Computed values

formula, system, theory, remark, energy of the crystal that it was cut from relative to the bulk monoclinic (P21/c) phase [meV per cation]
a free-standing (111) film of 3 cation layers cut from non-polar orthorhombic (Pbcn) ZrO2, "indexed on a 5.0 × 5.6 × 5.2 Å cell, bare", HSE06 on r2SCAN+rVV10 geometries, not checked against measurements, 112.1
"substrate-free HfO2 film with a thickness of 5 cation layers, cut parallel to the (111) plane of the polar Pca21 crystal", "polar axis c, 1×2 cell, with 3 × (OH⁻ added on the positive face and H⁺ added on the negative face) per 90 Å² cell", r2SCAN on r2SCAN+rVV10 geometries, not checked against measurements, 61.7
"substrate-free Hf0.5Zr0.5O2 film with a thickness of 3 cation layers, cut parallel to the (001) plane of the polar Pca21 crystal", "polar axis c, Hf and Zr in alternate planes, 1×2 cell, with 1 × (O²⁻ added on the positive face and O²⁻ taken off on the negative face) per 53 Å² cell, faces named by its polarization as cut", PBEsol on r2SCAN+rVV10 geometries, not checked against measurements, 55.8